| formula | space group | system | method | result |
|---|---|---|---|---|
| CdSb (010) | Pbca | slab thickness = 8.3 Å | DFT (LDA) | calculated smallest valence-to-conduction band gap at the same k-point 0.835 eV |
| Ga2S3 (100) | Imm2 | slab thickness = 5.4 Å | PBEsol+D3 | E_vac − E_CBM 3.98 eV |
| GaAlSb2 | P3m1 | He_i^{×}, relative to the pure elements, supercell of 36 atoms | PET-MAD-S 1.6 (machine-learned potential) | formation energy 0.45 eV |
| ZrSiS | P4/nmm | (100) surface, 16.0 Å film | PET-OMAD-S (machine-learned potential) | γ_surf 1.73 J/m^2 |
| LaY (11-20) | P-6m2 | slab thickness = 8.9 Å | vdW-DF-C09 | DOS near EF (about ±0.2 eV) 1.693 states/eV per atom |
| Rb2Bi2Al2O7 | P-3m1 | - | DFT-PBE | density 4.922 g/cm3; average nearest-neighbor distance 2.031 Å; cell length a 5.854 Å; c 8.581 Å; mean nearest-neighbour (NN) distance of bismuth for a coordination number of 3 2.079 Å |
| FeNiB2 | Pmn21 | (010) surface, 5.1 Å film | SevenNet-l3i5 (machine-learned potential) | γ_surf 2.12 J/m^2 |
| ZrTi3Mo4Si8 | C2 | Fe_Mo (next to 6 Si and 6 Ti), site fraction 1/8 | DFT-PBEsol | DOS near EF (about ±0.4 eV) 0.676 states/eV per atom |
| AlB2P3 (11-20) | P3m1 | slab thickness = 6.8 Å | DFT-PBE | IP 5.39 eV |
| Fe3Sn (110) | Fm-3m | slab thickness = 8.4 Å | SevenNet-0 (machine-learned potential) | γ_surf 1.10 J/m^2 |
| PtNiSi2 (010) | Pmn2_1 | slab thickness = 10.8 Å | WC | γ_surf 2.11 J/m^2 |
| MgCdTe2 (11-20) | P3m1 | slab thickness = 9.2 Å | DFT-PBEsol | E_vac − E_CBM 3.59 eV |